Formula  System  Method  Remark  Result
a 5-atom Al cluster on hydroxylated monoclinic HfO2(-111), with 2.3 terminal OH and 2.3 bridging OH per nm²  unreacted with the surface  r2SCAN+rVV10  this method missed its lab check  energy of the heaped or upright form less the flat-lying form -1.04 eV
α-cristobalite SiO$_2$(101) slab bearing 4.9 single silanols (≡Si-OH) per square nanometer of surface  band of the O-H stretch of hydrogen-bonded OH bonded to Hf and Si (one mode per cell) at the reacting site before the step O-HfCl3* + MeNH2 → O-HfCl2(NHMe)* + HCl (earlier: HfCl4 binds at O-H and loses Cl as HCl), 1.6 nm² cell  rev-vdW-DF2  not checked against measurements  infrared intensity (per cell, field normal to the surface) 0.4 km/mol